DFT results

formula; system; method; remark; result
gas-phase formation of AlH2(C2H5) and SiH3CH2CH3 from AlH(C2H5)2 and SiH4 via ligand exchange; -; ωB97M-V//ωB97X-D3(BJ); not checked against measurements; "ΔH_r(T = 298 K) -3.3 kJ/mol; ΔG of reaction at 100 °C and 1 bar -12.0 kJ/mol; ΔG of reaction at 200 °C and 1 bar -15.1 kJ/mol; ΔG of reaction at 300 °C and 1 bar -18.2 kJ/mol; ΔG of reaction at 400 °C and 1 bar -21.5 kJ/mol"
bare monoclinic ZrO2(-111); "Co atom (in C12H10Co2O6; bonded to 4 C and Co, and to O of the surface) of reacted dicobalt hexacarbonyl tert-butylacetylene (rearranged), coverage 0.75 per nm²"; HSE06 ΔSCF on r²SCAN+rVV10 geometries; "its lab check passed, but had no case like this; its calibration, in a metal, may not carry over; other products may be lower; less sure for a transition metal in a compound"; binding energy E_b of the cobalt 2p3/2 level with respect to the vacuum level of the surface without adsorbates (calibrated to one measured line) 786.64 eV